When La2ScAlO6 [R-3] ((0001)-plane biaxial strain: +1.6%) is calculated with PBEsol, the out-of-plane strain ε⊥ for the (0001) orientation is -1.030 %.

When MnFePtCo9 [P3m1] ((0001)-plane biaxial strain: +1%) is calculated with PBE, the out-of-plane strain ε⊥ for the (0001) orientation is -0.567 %.

When 4H-GeC [P63mc] (+1% biaxial strain in the (0001) plane) is calculated with r2SCAN, the out-of-plane strain ε⊥ for the (0001) orientation is -0.206 %.

When Pb5SSe2Te2 [R3m] ((0001)-plane biaxial strain: -1.2%) is calculated with PBEsol, the out-of-plane strain ε⊥ for the (0001) orientation is 1.325 %.

When Co11Pd3 [P3m1] ((0001)-plane biaxial strain: -1.2%) is calculated with PBEsol, the out-of-plane strain ε⊥ for the (0001) orientation is 0.755 %.

When Hf2Si3C4Ge [R3m] ((0001)-plane biaxial strain: +1.5%) is calculated with rev-vdW-DF2, the out-of-plane strain ε⊥ for the (0001) orientation is -0.717 %.

We ran PBE+D3(BJ) on Ti2VSnSe8 [P-3m1] ((0001)-plane biaxial strain: -3.6%) and found that its out-of-plane strain ε⊥ for the (0001) orientation is 3.078 %.

We ran r2SCAN on MgZn4O5 [R-3m] ((0001)-plane biaxial strain: -0.5%) and found that its out-of-plane strain ε⊥ for the (0001) orientation is 0.358 %.

When AgAuCd2Bi2 [R3m] ((0001)-plane biaxial strain: -0.5%) is calculated with PBE, the out-of-plane strain ε⊥ for the (0001) orientation is 0.679 %.

When MoSSe [P-6m2] ((0001)-plane biaxial strain: +1%) is calculated with PBE+D3(BJ), the out-of-plane strain ε⊥ for the (0001) orientation is -0.359 %.

When Sn2S3Te [P3m1] ((0001)-plane biaxial strain: -1.2%) is calculated with PBE+D3(BJ), the out-of-plane strain ε⊥ for the (0001) orientation is 1.063 %.

We ran PBEsol on InGaP2 [P3m1] (-2.4% biaxial strain in the (0001) plane) and found that its out-of-plane strain ε⊥ for the (0001) orientation is 1.160 %.

When Mg2HfGeO6 [R3] ((0001)-plane biaxial strain: +2.25%) is calculated with PBE, the out-of-plane strain ε⊥ for the (0001) orientation is -1.427 %.

When Pb3Ge3WO12 [R3] ((0001)-plane biaxial strain: +1%) is calculated with PBEsol, the out-of-plane strain ε⊥ for the (0001) orientation is -0.740 %.

We ran PBEsol on Ti6BSi2 [P-62m] (+0.8% biaxial strain in the (0001) plane) and found that its out-of-plane strain ε⊥ for the (0001) orientation is -0.672 %.

When Ru3PtNi3Ge4 [P3m1] ((0001)-plane biaxial strain: -1.5%) is calculated with PBEsol, the out-of-plane strain ε⊥ for the (0001) orientation is 1.813 %.